| Crystal | System | Method | Remark | net Bader charge of the aluminum atom in the ground state [e] | Atoms-in-molecules (AIM) charge on Al with the core vacancy present and its charge counted [e] |
|---|---|---|---|---|---|
| pristine surface of amorphous Al2O3 | surface Al atom (bonded to 4 O, and to Cl of the adsorbate; 1.0 Å below the adsorbate-free surface's top heavy atom) beside intact adsorbed HfCl4, coverage 0.90 per nm² | r2SCAN on r2SCAN+rVV10 geometries | one small patch, and a learned potential made the glass; at best metastable, as a reacted form is lower | 2.48 | 2.85 |